Simulation summary

Formula, Space group, System, Method, Calculated energy gap [eV]
AlCsSe2, "Immm, orthorhombic", under 8 GPa, DFT-LDA, 1.85
YCuZnIn2, I4mm, on the lattice of YCuZnAl2, r2SCAN meta-GGA, 0.00